Sr2MnSnO6 (I4/m), -2.4% biaxial strain in the (001) plane by LDA+U -> magnetic moment 0.30 μB/atom
NbTaSnSe6 (P3m1, No. 156) by r²SCAN+rVV10 -> computed band gap 0.00 eV
CrZrCN (R3m, No. 160) by hybrid DFT (HSE06) (remark: not the ground state) -> elastic constant C13 106.1 GPa, elastic constant C33 405.2 GPa, elastic constant C44 176.7 GPa, largest spin moment on one atom 2.695 μB, Poisson's ratio (Hill average) 0.188, longitudinal speed of sound in a polycrystal 8.542 km/s
HfIr2Cu (I4/mmm, No. 139) by DFT-PBEsol -> lowest optical phonon at the zone centre (negative if imaginary) 120.9 cm⁻¹, resistivity from phonons at 300 K (in the basal plane) 22.61 μΩ cm, resistivity from phonons at 300 K (along c) 26.75 μΩ cm, electron-phonon coupling constant λ 0.582, electrons' mean free path at 300 K 4.679 nm
BaNiSe3 (P63/mmc) by PET-OMAD-S (machine-learned potential) (remark: without LO-TO splitting) -> highest zone-center phonon 253 cm-1
Mo2WB6 (R-3m, No. 166) by PET-MAD-S 1.6 (machine-learned potential) (remark: doubtful: the cell and its end members may not have kept one structure) -> energy of mixing from MoB2 and WB2 in the P6/mmm structure -0.710 meV/atom
LaZn2Ga3 (P6/mmm) by DFT (r2SCAN) -> resistivity from phonons at 300 K (in the basal plane) 17.77 μΩ cm, resistivity from phonons at 300 K (along c) 18.88 μΩ cm, electron-phonon coupling constant λ 0.659, electrons' mean free path at 300 K 7.340 nm
MgHgZnSSe2 (Cc, No. 9) by hybrid DFT (HSE06) (remark: doubtful) -> hole mass (harmonic mean over directions) 0.386 m_e
TiMoRu3Co3 (P4mm, No. 99) by revTPSS -> volume 12.5 Å³/atom
LiYTe2 (P4/mmm, No. 123) by PET-MAD-S 1.6 (machine-learned potential) -> formation energy -1.46 eV/atom
pirquitasite (Ag2ZnSnS4) (I-4, No. 82), pressure: 2 GPa by PET-OMAD-S (machine-learned potential) -> lowest optical phonon at the zone centre (negative if imaginary) 26.69 cm⁻¹
Pt3Au2Cu (P-3m1) by r²SCAN+SOC -> computed band gap 0.00 eV